At the r²SCAN level, CsGa₂P₅O₁₆ in Pc shows a calculated bandgap energy of 5.5 eV. At the HSE06 level, BiAuOSe in P2₁ shows a calculated bandgap energy of 1.9 eV. According to HSE06, SnF₂ in C2/m has a calculated bandgap energy of 4.2 eV. According to r²SCAN, CaFeHf2N4 in Cmcm has a calculated bandgap energy of 0.0 eV. At the HSE06 level, AgTeF₅ in C2/c shows a calculated bandgap energy of 2.4 eV. According to HSE06, TlVSbI₆ in P312 has a calculated bandgap energy of 2.4 eV. According to HSE06, Sc₂RuGeSi in C2/m has a calculated bandgap energy of 0.0 eV. According to r²SCAN+U, K₂SrV₃F₁₂ in C2/m has a calculated bandgap energy of 0.2 eV. At the HSE06 level, Cs₃FeBr₅ in I4/mcm shows a calculated bandgap energy of 3.5 eV. According to HSE06, Na₃Sc₂UTe₆ in C2/m has a calculated bandgap energy of 1.2 eV. According to HSE06, ZnInAlTe₄ in I4̄ has a calculated bandgap energy of 1.9 eV. At the HSE06 level, Ba₃PuZr₂O₉ in P3̄m1 shows a calculated bandgap energy of 3.7 eV.